At the RPBE level, interfacial Ti at coincident Rh(111)/TiN(001) (one solute atom per 1.00 nm², matched at 16:11 surface cells, rotated by 4.3°, TiN strained by 2.4% and -0.8%) (remark: not checked against measurements; an idealized interface, with no sites tried inside the TiN) shows a ΔE<sub>seg</sub> for the most stable segregation site, bulk Rh substitutional reference (negative = attractive) of -0.14 eV.

At the r2SCAN level, Pt impurity at the Σ5 (310)[001] symmetric tilt grain boundary in face-centered cubic Rh (substituting on the most open Rh site, one solute atom per 0.91 nm²) (remark: this method missed its lab check) shows a solute segregation energy, referenced to a substitutional site in bulk Rh (negative values favour segregation) of -0.19 eV.